ordered Cd₀.₅Zn₀.₅S (space group No. 8), +1% uniaxial strain parallel to [001]
functional: DFT-PBEsol
unit-cell edge length a: 13.03 Å
unit-cell edge length b: 3.907 Å
c-axis length: 6.948 Å
density: 4.606 g/cc
mean nearest-neighbour (NN) spacing: 2.373 Å
minimum first-shell coordination distance d_min of S: 2.320 Å

ordered Ba₀.₅Sr₀.₅TiSe₃ (space group No. 123), pressurized to 8 GPa
functional: DFT (LDA)
remark: doubtful
electronic density of states near the Fermi level (within about 0.2 eV): 0.311 states/eV per atom